Computed values

When anti-K2NiF4-type Bi₂Ca₄O is calculated with r2SCAN shifted to the HSE06 gap+SOC, the n(0) is 2.97, the optical permittivity ε_opt is 8.80, the refractive index at 589 nm is 3.48, the birefringence Δn at long wavelengths is 0.143, the birefringence value (Δn) at λ = 589 nm is 0.135 and the E_onset (direct absorption, α = 1/μm) is 1.25 eV.
When BrCl₆Rb (C2/m, No. 12) is calculated with r2SCAN+rVV10 shifted to the HSE06 gap, the n(0) is 1.94, the optical permittivity ε_opt is 3.75, the refractive index at 589 nm is 2.06, the birefringence Δn at long wavelengths is 0.325, the birefringence value (Δn) at λ = 589 nm is 0.381 and the Abbe coefficient is 8.7.